RPBE gives a single Mg adatom at a close-packed step of V(110) (remark: the same calculation in r2SCAN+rVV10 missed its lab check on barriers) a hopping activation energy on the upper side of the step, on the terrace of 0.042 eV, a hopping activation energy along the base of the step of 0.071 eV, a step-edge crossing barrier for a downward hop, referenced to the adatom at the upper edge of 0.736 eV, an EES (hopping), descent saddle relative to terrace saddle of 0.694 eV, an Eex for descent of the step (from the upper edge) of 0.780 eV and a saddle-point energy for step descent by exchange relative to the terrace-diffusion saddle point of 0.738 eV.
PBEsol on r2SCAN geometries predicts that a single Y interstitial in amorphous sp² BN (charge: +1, configurational average over supercells) (remark: not checked against measurements; the glass is a bond-switching model; may be too low, as a lower state was found; a lower path may be missing; the glass settles at the lowest site, which raises the barrier) has a migration barrier over 10 Å from the lowest-energy site of 3.70 eV.
LAK on r2SCAN geometries gives a Zn atom (bonded to 4 O; to 5 O without the defect; 2.38 Å from the defect) at an O vacancy holding one H (charge +1; as H on metal; the missing O was bonded to 4 Zn; nearest metals Zn at 1.9 Å, Zn at 2.0 Å, Zn at 2.0 Å, Zn at 2.4 Å and Zn at 3.1 Å) in gallium zinc oxide (amorphous, 1 Ga per 5 Zn) (remark: such values missed their lab check; a learned potential made the glass) a ⁶⁷Zn quadrupole coupling C_Q (eQV_zz/h) of 17.7 MHz.
r2SCAN+rVV10 gives initially bare Ru(10-10), after adsorbing 1.1 Cl per nm² (0.92 nm² cell) (remark: its electronic state is in doubt; r2SCAN+rVV10's magnetism here may be an artefact; this method missed its lab check on level shifts) a vacuum level relative to the Fermi level of 5.05 eV and a shift in work function (ΔΦ) caused by the surface modification of 0.19 eV.